First-principles data

1. Fe3GaO6 (space group C2/m, monoclinic): r²SCAN+U maximum magnetic moment on an individual atom 3.99 Bohr magnetons, saturation magnetic polarisation Js 0.00 T, energy by which FM order is favored over the best competing order -109 meV per magnetic atom
2. Ba3Mn3O7 (space group Cc, monoclinic): HSE maximum magnetic moment on an individual atom 3.81 Bohr magnetons, saturation magnetic polarisation Js 0.00 T, energy by which FM order is favored over the best competing order -69 meV per magnetic atom
3. TlSbSeS (space group P21/c, monoclinic): a learned potential, harmonic, on a structure that the potential relaxed and DFT didn't lowest Γ-point optical phonon frequency from a machine-learned potential (negative if imaginary) -3 1/cm, ML-potential frequency of the top Gamma-point phonon excluding the LO shift 365 1/cm, lowest phonon frequency at cell-doubling wavevectors from a machine-learning potential (negative if imaginary) -6 1/cm, maximum phonon frequency (machine-learning potential) 377 1/cm
4. LaBi (space group Fm-3m): r²SCAN enthalpy of formation -1.31 eV atom⁻¹ [experiment: formation enthalpy = -53 kcal/mol (NaCl type)]
5. NiFeAl2S5 (space group Cm, monoclinic): r²SCAN+rVV10 enthalpy of formation -0.91 eV atom⁻¹
6. LiCuPO3F (space group Pnma, orthorhombic): HSE net magnetic moment μ 0.00 μB per atom
7. Au2MoS4 (space group P63/mmc, hexagonal): r²SCAN+rVV10 net magnetic moment μ 0.00 μB per atom
8. (001)-oriented Ba2SrSc2O6 surface (space group I4/mmm, tetragonal): r²SCAN surface energy 0.55 J/m2
9. Sc2MoO6 (space group P321, trigonal): r²SCAN D_calc 4.47 g/cm^3, energy relative to competing phases 34 meV atom⁻¹, atomization energy per atom 6.49 eV atom⁻¹
10. Mg2MnNi3 (space group R-3m, rhombohedral): r²SCAN mean atomic volume 13.7 Å^3/atom
11. Fe2Ir4ZnAl (space group P4/mmm, tetragonal): r²SCAN net magnetic moment μ 1.13 μB per atom
12. LaCoInO5 (space group Pnma, orthorhombic): r²SCAN+U (remark: the magnetic order is undecided) maximum magnetic moment on an individual atom 2.33 Bohr magnetons, saturation magnetic polarisation Js 0.32 T, magnitude of the spin polarization at the Fermi level 98 %, energy by which FM order is favored over the best competing order 0.0 meV per magnetic atom
13. CrGe4 (space group P-3m1, trigonal): r²SCAN D_calc 5.42 g/cm^3, energy relative to competing phases 55 meV atom⁻¹, atomization energy per atom 3.75 eV atom⁻¹, N(EF) 0.07 per eV per atom
14. (211)-oriented Ti5VNi4 surface (space group P4/m, tetragonal): r²SCAN surface energy 1.99 J/m2
15. Sn2RuSe6 (space group C2/m, monoclinic): r²SCAN+rVV10 D_calc 6.45 g/cm^3, energy relative to competing phases 43 meV atom⁻¹, atomization energy per atom 3.75 eV atom⁻¹
16. ZnWS4 (space group I-4, tetragonal): r²SCAN+rVV10 D_calc 4.39 g/cm^3, energy relative to competing phases 247 meV atom⁻¹, atomization energy per atom 4.27 eV atom⁻¹